Calculated properties

| crystal | space group | case | method | remark | result |
|---|---|---|---|---|---|
| clean (10-10)-oriented GaN surface | - | surface Ga atom (bonded to 3 N, and to O of the adsorbate; level with the adsorbate-free surface's top heavy atom; Ga-N 1.85 to 1.96 Å, Ga-adsorbate O 1.90 Å) beside reacted acetylacetone (enol) (split into C5H7O2 (on Ga) and H (on N)), coverage 1.01 × 10¹⁴ cm⁻² | r2SCAN ΔSCF on r2SCAN+rVV10 geometries | its lab check passed, but had no case like this; its calibration, in a metal, may not carry over; other products may be lower | E_B(Ga 2p3/2) (adsorbate-free surface E_vac = 0, calibrated to one experimental line) 1121.72 eV |
| P at the Cu(111)‖3C-SiC(111) coincidence interface, SiC being Si-terminated | - | area per solute 0.72 nm², supercell with 13:9 surface cells, rotation angle 13.9°, in-plane strains in SiC of -1.4% and -1.4% | r²SCAN | this method missed its lab check; an idealized interface, with no sites tried inside the SiC; the conductor would break within itself first; includes a transfer of charge that parted faces wouldn't have | change in ideal work of separation per segregant atom, Rice-Wang thermodynamic model, segregant on the SiC fracture surface (negative if embrittling) -1.37 eV; W_sep(segregated) − W_sep(clean) per unit area, solute on the SiC fracture surface -0.31 J/m² |
| O vacancy with 2 neighboring O replaced by 2 N, near the a-Al2O3/a-InGaZnO4 interface | - | within non-crystalline InGaZnO4, 1.5 Å from interface no. 1 | r²SCAN | one site in one model; one charge is only metastable; the glass itself may hold the carrier; the same calculation in HSE06 missed its lab check | E(+2/+1) − E_V, with E_V of amorphous InGaZnO4 1.94 eV |
| zinc-blende BAs | - | Li at an interstitial site, charge +1, defect conc. 1E20 cm-3, w/o free-carrier scattering | r2SCAN + T-matrix and Boltzmann transport | this method missed its lab check on dopants that give free carriers | relative decrease in lattice thermal conductivity κ_L at 300 K 78 %; excess thermal resistivity at 300 K 2.4 m K/kW |
| adsorbed SiH2Cl on tetragonal MoSi2(112) (Si termination, 19.4 Mo/nm² preadsorbed) | - | A = 1.24 nm² | rev-vdW-DF2 | an adsorbed state may be short-lived | minimum bond length from adsorbed-species silicon to surface molybdenum 2.48 angstrom; minimum bond length from adsorbed-species hydrogen to surface molybdenum 1.88 angstrom; d_max(Si-H) within the adsorbate 1.67 angstrom; Si–Cl bond length in the adsorbate 2.10 angstrom |
| first Si-O hydrolysis transition state (SiO2 cluster model Si(OH)2F-OSi(OH)3, aqueous) | - | 3 further explicit waters, in pure water, associative path; at this point: Si-O forms | B3LYP-D4/C-PCM | - | Si–O distance to the leaving group 1.622 angstrom; modulus of the imaginary frequency ω_i 156 cm⁻¹; incipient Si–O bond length 2.248 angstrom; ∠(incoming group···central atom–leaving group) 83 ° |
| pristine Ru(0001) compared to β-Si3N4(0001) bearing OH (6.0 nm⁻²) and NH (6.0 nm⁻²) | - | initial uptake of tricarbonyl(trimethylenemethane)ruthenium after the inhibitor acetic acid (100 Pa; a full layer wherever it stays), 10 Pa precursor partial pressure | transition-state theory on rev-vdW-DF2//r2SCAN+rVV10 (no better than guessing on published processes) | this method missed its lab check on sticking probabilities; first steps on ideal surfaces, not a film's selectivity; the slab has a lower form; this approach missed its lab check on selectivity; uptake on Ru(0001) is rough; uptake on hydroxylated Si3N4 may be too low | base-10 logarithm of the Ru(0001)-to-hydroxylated-Si3N4 uptake rate ratio at 150 °C -14.6 |
| the gas-phase dissociative electron attachment e⁻ + ZrCl2(NMe2)2 → ZrCl(NMe2)2⁻ + Cl | - | - | ωB97M-V//ωB97X-D3(BJ) | not checked against measurements | reaction threshold energy from thermochemistry at 0 K 4.83 eV |
| amorphous InGaZnO4 | - | O atom (bonded to 2 In and 2 Zn at 2.03 to 2.22 Å), defect-free, quenched sample 5 | r2SCAN with semicore states | such values missed their lab check; a learned potential made the glass | ¹⁷O NMR quadrupolar coupling parameter C_Q 2.06 MHz |
| single Ru atom on freestanding GaS monolayer with one S vacancy in the top S layer | - | - | HSE06+rVV10 on r2SCAN+rVV10 geometries | the same calculation in r2SCAN+rVV10 missed its lab check | adsorption energy at the most stable site, relative to the isolated atom (positive = bound) 6.69 eV; energy of the lowest-energy site referenced to the adatom on the pristine sheet -5.41 eV |
| gaseous PtS2 | - | name: platinum disulfide | ωB97X-D3(BJ) | - | platinum–sulfur distance (centre to ligand) 2.083 angstrom; angle S-Pt-S 153 ° |
| α-cristobalite SiO2(101) (4.9 single silanols per nm²) with adsorbed GeH2 | - | coverage 0.61 per nm², reacted: GeOH3 (with OH from the surface, on Si) | HSE06-D3//r2SCAN+rVV10 | the same calculation in r2SCAN+rVV10 missed its lab check; other products may be lower | E_ads for reactive adsorption from the gas phase (negative if exothermic) -1.04 eV |
| gas-phase reaction WFCl5 → WFCl4 + Cl | - | - | a collision-limit estimate on CCSD(T)//PBE0-D3(BJ) | not checked against measurements | log10 of an upper bound on the high-pressure rate constant in s⁻¹ at 200 °C -5.2; log10 of an upper bound on the high-pressure rate constant in s⁻¹ at 300 °C -1.3; log10 of an upper bound on the high-pressure rate constant in s⁻¹ at 400 °C 1.5 |
| OH-terminated amorphous Al2O3 (7.2 OH nm⁻²) | - | trimethylgallium adsorbed on a full inhibitor layer of aniline (bound by aniline + OH* → C6H6N* + H2O; 4.5 per nm²), cell footprint 1.11 nm², gas pressure set to 10 Pa | transition-state theory on HSE06-D3(BJ)//r2SCAN+rVV10 | not checked against measurements; one patch of a glass that a learned potential made; the slab has a lower form; with estimated vibrations | lg θ_eq for molecular adsorption at 250 °C, with no reactions considered -8.6 |
| m-ZrO2 | - | Se substituting for O, charge-state-specific ground-state geometry | DD-r2SCAN | not checked against measurements | defect relaxation volume in charge state +2 at E_F = E_VBM 12.8 Å³; relaxation volume ΔV_rel of the +2 charge state, Fermi energy at the conduction band edge 13.4 Å³; strain derivative of the defect formation energy, dE_f/dε, for biaxial tension in the (001) plane, q = +2, E_F at the VBM -171 meV/%; dE^f/dε under [100] uniaxial tension, charge state +2, E_F = E_V -88 meV/% |
| wurtzite Zn0.67Mg0.33O with hafnium substituted on 4.17% of cation sites and a compensating cation-vacancy concentration of 4.17% of cation sites | - | 0 GPa, Zn28Mg16Hf2O48 quasirandom supercell, single configuration | GGA-PBEsol | not checked against measurements | a lattice parameter 3.295 angstrom; c-axis length 5.023 angstrom |
| diamond cubic Si | Fd-3m | vacancy of Si next to interstitial H, charge 0, spin 1/2, about Cs symmetry, nucleus: Si with 4 Si at 2.34 to 2.38 Å, 5.95 Å from the atom with the most spin, mean of 2 alike | DD-PBE0 on HSE06 geometries | the isotropic part lacks core polarization | isotropic part of the ²⁹Si hyperfine tensor -14.2 MHz; anisotropic HF interaction constant b for ²⁹Si (defined by A∥ = a + 2b) -3.11 MHz |
| gaseous CH3C(O)OCH2 | - | - | ωB97M-V//ωB97X-D3(BJ) | not checked against measurements; a structure keeps a stray imaginary mode | electron affinity E(optimized neutral) − E(optimized anion) 0.55 eV |
| clean Mo(110) | - | reaction MoO2Cl2 → MoO2Cl* + Cl* at a full inhibitor layer of diethyl sulfide (bound by Et2S → C2H5S* + C2H5*; 2.6 per nm²), supercell area of 1.54 nm² | optB88-vdW//r2SCAN+rVV10 | not checked against measurements; the inhibitors move aside, over an unknown barrier | reaction energy from the separated reactants to the adsorbed products -2.84 eV |
| single gas-phase pair of neutral Cr and Lu atoms | - | lowest state found, positive when the dipole vector (− to +) points toward Lu | scalar-relativistic r2SCAN | - | dipole moment at R = 1.3 Å -0.18 D; dipole moment at R = 1.4 Å 0.20 D; dipole moment at R = 1.5 Å 0.78 D; dipole moment at R = 1.6 Å 0.72 D; dipole moment at R = 1.8 Å 0.83 D; dipole moment at R = 2 Å 0.88 D |
| bare Ge(001)-(2×1) surface, biaxial strain +1.5% | - | reaction SiH3CH3(g) → SiH2CH3* + H* (dissociative adsorption) at the two atoms of one dimer (bare Ge and bare Ge), surface supercell of 2.64 nm² | RPBE//r2SCAN+rVV10 | r2SCAN+rVV10 missed its lab check on barriers | activation energy from the adsorbed state 0.48 eV; transition state energy with respect to the isolated reactants 0.73 eV; E_a,rev 1.54 eV; overall barrier height, largest energy difference between any state and a later, higher one 0.73 eV |
| dissociative attachment of a free electron to TaH2F (gas phase, products TaH2⁻ and F) | - | - | ωB97M-V//ωB97X-D3(BJ) | not checked against measurements; a ground state's spin is unsure | reaction threshold energy from thermochemistry at 0 K 5.98 eV |
| cleavage of the Si–H bond in the SiGeSn cluster model Si(SiH3)(SnH3)(OH)–H by HF in aqueous solution | - | 3 additional explicit water molecules, 1 M etchant, associative mechanism | r2SCAN-D4/SMD//B3LYP-D4 | this method missed its lab check | free energy of activation ΔG_act (25 °C, max. rise from reactants or any prior minimum) 52.3 kJ mol⁻¹; base-10 logarithm of the per-bond Eyring rate in s⁻¹ at 25 °C and an etchant concentration of 1 mol L⁻¹ 3.6 |
| pseudomorphic W/Pt(100) | - | - | GGA-PBEsol | the same calculation in r2SCAN+rVV10 missed its lab check on wetting | ΔE per atom for adding monolayer 1 from unstrained bulk metal (< 0 for wetting) 0.63 eV; per-atom energy of added monolayer 2 with the unstrained bulk metal as zero 0.01 eV; per-atom energy of added monolayer 3 with the unstrained bulk metal as zero 0.52 eV; change in surface free energy from the first ML at 0 K, with the metal chemical potential set to the bulk metal 1.32 J/m²; average energy per atom to desorb the whole first monolayer as free atoms 8.51 eV; burial energy per atom of the first monolayer, below the substrate's top layer -1.78 eV |
| non-polar orthorhombic (Pbcn) Hf0.5Zr0.5O2 with Ce on 6.25% of the cation sites | - | clamped to the polar phase's (001) plane at -3% biaxial strain, in its own lowest orientation, one quasi-random Hf15Zr15Ce2O64 cell | HSE06 on r2SCAN+rVV10 geometries | not checked against measurements | computed bandgap energy (counting any defect levels) 4.24 eV |
| a regular Si-Si bond with added H near the interface of SiO2 on Si(001) (model 2) | - | 1.9 Å into the Si from interface 1 | r²SCAN | one site in one model; not checked against measurements | passivation energy relative to H2 molecules (negative if exothermic) with the Fermi level at Si midgap 0.72 eV |
| OH-terminated amorphous TiO2 (4.1 OH nm⁻²) | - | reaction O-H* + Ru(EtCp)2 → O-Ru(EtCp)* + EtCpH (Ru(EtCp)2 = bis(ethylcyclopentadienyl)ruthenium) at a full inhibitor layer of pyridine (bound by pyridine + H* → C5H6N*; 1.4 per nm²), cell footprint 1.46 nm², gas pressure set to 10 Pa | transition-state theory on r2SCAN+rVV10 | not checked against measurements; one patch of a glass that a learned potential made; the reference layer relaxed to a lower form; with estimated vibrations | log10[k_des(product) (s⁻¹)] at 250 °C 10.7; log10 of the reaction probability at 250 °C -19.2 |
| fragmentation of an isolated Se(SH)2 molecule into Se(SH)⁻ and SH upon electron attachment | - | - | ωB97M-V//ωB97X-D3(BJ) | not checked against measurements | reaction threshold energy from thermochemistry at 0 K 0.21 eV |
| Ce-substituted Hf0.5Zr0.5O2 (monoclinic, P21/c) with a Ce cation fraction of 12.5% | - | polar-phase (111) in-plane lattice, ε_∥ = +2%, this phase in its lowest-energy epitaxial orientation, single quasirandom Hf14Zr14Ce4O64 supercell | r2SCAN+rVV10 | not checked against measurements | average clamped static dielectric constant 22.1; out-of-plane static dielectric constant (constant strain, long axis ~55° and twofold axis ~55° from the film normal, normal inside the obtuse angle) 22.9; tr(ε_∞)/3 5.15; smallest principal static relative permittivity, strain-clamped 19.7; intermediate principal value of the clamped static dielectric tensor 22.7; largest principal static dielectric constant at fixed strain 24.0 |
| single gas-phase pair of neutral Ga and Sr atoms | - | lowest-energy electronic solution found, vs. two non-interacting atoms | scalar-relativistic LDA | not checked against measurements | interaction energy ΔE_int at 2 Å 2.970 eV; interaction energy ΔE_int at 2.2 Å 1.011 eV; interaction energy ΔE_int at 2.4 Å 0.007 eV; interaction energy ΔE_int at 2.6 Å -0.425 eV |
| gas-phase dissociative ionization e⁻ + WEtCl5 → WEtCl4⁺ + Cl + 2 e⁻ | - | - | ωB97M-V//ωB97X-D3(BJ) | not checked against measurements | reaction threshold energy from thermochemistry at 0 K 9.98 eV |
| wurtzite GaN doped with 6.25% B on the cation sites | - | stress-free, one Ga45B3N48 SQS, most favourable unconstrained ferroelectric reversal path identified in a cell of 48 f.u. | GGA-PBEsol | not checked against measurements | energy barrier to polarisation reversal, ΔE_b 112.7 meV per formula unit |